gallium germanium telluride [R-3m, #166]
functional: r2SCAN+D4
shear modulus μ: 21 GPa
modulus of elasticity: 52 GPa

CoTeO4 [P21/c, #14]
functional: r2SCAN+U
shear modulus μ: 89 GPa
modulus of elasticity: 226 GPa

Rb2Te5 [C2/m]
functional: r2SCAN+rVV10
shear modulus μ: 9 GPa
modulus of elasticity: 24 GPa

WIr2 [Pnma, #62]
functional: r²SCAN
shear modulus μ: 209 GPa
modulus of elasticity: 528 GPa

nickelous sulfate [Cmcm, #63]
functional: r²SCAN
shear modulus μ: 59 GPa
modulus of elasticity: 148 GPa

LiScSi2O6 pyroxene [C2/c, #15]
functional: r²SCAN
shear modulus μ: 66 GPa
modulus of elasticity: 166 GPa

Sc2OsAl [P4/mmm, #123]
functional: r²SCAN
shear modulus μ: 72 GPa
modulus of elasticity: 179 GPa

SrGeTeO6 [P312, #149]
functional: r²SCAN
shear modulus μ: 56 GPa
modulus of elasticity: 144 GPa